Calculated properties

In$_3$GaP$_2$Sb$_2$ in C2/m was studied in DFT-LDA (remark: doubtful: it includes the strain energy of another functional's geometry), where its formation energy equals 0.02 eV/atom.
Within TASK, Cs$_2$SrMnI$_4$Br$_2$ in I4/mmm (remark: doubtful) is found to have an electron effective mass of 2.00 m_e.